Formula  Space group  Case  Theory  Remark  Elastic Debye temperature [K]
BaAl2In2O7  P63/m  at 4.5 GPa  HSEsol  -  489.7
HfRhPb  Pnma  -  PBEsol  -  211.8
In2BPAs2  Imm2  -  SevenNet-l3i5 (machine-learned potential)  -  228.9
In2Zr2Se3S3  Pm  -  PBEsol  -  221.2
MnIrCoPb  F-43m  -  r²SCAN  -  260.4
RuPd3Ir2Si3  Amm2  fixed RuPd3Ni2Si3 cell  PBEsol  -  382.8
CdGaAsSe  R3m  -  r²SCAN  -  257.8
MgLa2  I4/mmm  -  r²SCAN  -  186.9
Pt5Zn3  Pbam  -  PBEsol  -  285.3
SrIrPd  Imma  on the lattice of SrIrNi  r²SCAN  -  304.8
MoFeGa  I4mm  -  PBEsol  doubtful  460.1
TiPdGe  Pnma  -  r²SCAN  -  408.1
MgCd2Zn3S6  P3m1  P3m1 order with 21% unlike pairs  PET-MAD-S 1.6+D3(BJ) (machine-learned potential)  -  282.8
TaSn2  P6222  -  PET-OMAD-S (machine-learned potential)  -  302.8
Li2MgCdSb2  P-4m2  -  LDA  -  277.4
LaGaO3  Imma  -  PBEsol  -  465.1